Computed values

SOGGA gives Hf4RuRh3 (I4/mmm) a N(E) within ~0.4 eV of EF of 0.766 states/eV per atom. PBEsol predicts that a neutral Mg vacancy in CaMg2Zn9 (C2/m) (36-atom cell, from the pure elements) has a defect formation energy of 1.41 eV. r²SCAN predicts that RbGeH3 (P2_1/m) has a bulk modulus B0 of 12 GPa. HSE06 gives the (110) facet of KTaN2 (I-42d) (6.1 Å thick film) an average distance from each atom to its closest neighbor of 2.106 Å, a film thickness measured between the outermost atomic centers of 4.884 Å and a separation of the closest pair of atoms of 1.784 Å. r²SCAN gives C substituting for B in CaPdNi3B (P6/mmm) (1 in 6) a substitution energy of 0.77 eV. r²SCAN gives LaCuHf2N4 (Cmcm) a calculated max. energy gap near EF of 0.429 eV and a calculated E_LUMO − E_HOMO of 0.429 eV. r²SCAN gives the (101) surface of SrNi4In2 (I4/mcm) (11.0 Å film) a specific surface energy of 1.17 J/m2. r²SCAN+rVV10 gives the (10-10) facet of Nb (P6_3/mmc) (9.4 Å thick film) a work function Φ of 4.13 eV. In experiments on Nb (Im-3m), the work function is 4 eV (W0 in W = W0 + alpha T, extrapolated to 0 K, thermionic emission). r²SCAN gives PdAu2Sn2 (C2/c) a ΔHf of -0.18 eV per atom. PET-MAD-S 1.6 (machine-learned potential) gives the (110) facet of Nb3V (Fm-3m) (6.8 Å thick film) a specific surface energy of 2.33 J/m2. r²SCAN predicts that ordered YNiAl1.5Ga0.5 (Cm) has a N(E) within ~0.4 eV of EF of 0.404 states/eV per atom, a shear modulus (VRH average) of 61.73 GPa, an E_Hill of 152.9 GPa, a ΔE_mix vs. Cmcm YNiGa2 and Cmcm YNiAl2 of -1.060 meV per atom, a Poisson's ratio (Hill) of 0.239 and a polycrystalline P-wave velocity of 5.843 km s⁻¹. WC gives the (110) facet of MgZr2Rh (P4mm) (9.1 Å thick film) a work function Φ of 3.48 eV. BEEF-vdW gives the (10-11) surface of FeCo4 (P-3m1) (8.5 Å film) a magnetic moment of 1.86 Bohr magnetons per atom. r²SCAN gives NbMo3Co4Si4 (Pm) a ΔHf of -0.49 eV per atom. r²SCAN gives the (100) facet of Ta4Mo3 (C2/m) (10.1 Å thick film) a N(E) within ~0.2 eV of EF of 0.774 states/eV per atom. HSE06 predicts that RbPtO6I (P312) has a unit-cell parameter a of 5.166 Å, a unit cell dimension c of 6.444 Å, a theoretical density of 5.614 g/cc, an average distance from each atom to its closest neighbor of 2.017 Å and a separation of the closest pair of atoms of 1.895 Å. r²SCAN predicts that Ba3Au2In7 (R-3m) has an average volume per atom of 28.3 A^3/atom. PBEsol predicts that La2Ti2O7 (C2/m) has a bulk modulus B0 of 94 GPa. r²SCAN predicts that the (100) facet of CuIn5 (I4/mcm) (10.4 Å thick film) has a work function Φ of 4.11 eV. PBEsol predicts that a neutral Gd interstitial in Gd3InO6 (Cmc21) (40-atom cell, from the pure elements) has a defect formation energy of 1.82 eV. SOGGA gives the (110) surface of VCrFe2 (F-43m) (6.0 Å film) (remark: doubtful) a magnetic moment of 0.66 Bohr magnetons per atom. r²SCAN+D3(BJ)-ATM gives the (100) facet of Pd8SnAs2 (P-1) (4.5 Å thick film) a specific surface energy of 1.41 J/m2. r²SCAN gives zinc on the magnesium site in MgPt2Ga (I4/mmm) (1/8 substitution) a unit-cell parameter a of 4.055 Å, a unit cell dimension c of 7.230 Å, an average of the 12 shortest interatomic distances from the doping site of 2.749 Å and a change in average atomic volume of -0.461 %. GAM gives Fr2HCl (R-3m) (remark: doubtful: it includes the strain energy of another functional's geometry) a ΔHf of -0.93 eV per atom.